With DFT (PBEsol), we obtain for trigonal MgSnCl6 (space group P312) an elastic constant C13 of 22.59 GPa, an elastic constant C33 of 65.21 GPa, an elastic constant C44 of 20.00 GPa, a Poisson's ratio (Hill average) of 0.269, a longitudinal speed of sound in a polycrystal of 4.312 km/s and a transverse speed of sound in a polycrystal of 2.425 km/s.
With DFT (PBEsol), we obtain for tetragonal Y2Mn3RuSi4 (space group P-4m2) an elastic constant C13 of 100.5 GPa, an elastic constant C33 of 246.2 GPa, an elastic constant C44 of 97.39 GPa, a largest spin moment on one atom of 2.364 μB, a Poisson's ratio (Hill average) of 0.270 and a longitudinal speed of sound in a polycrystal of 6.573 km/s.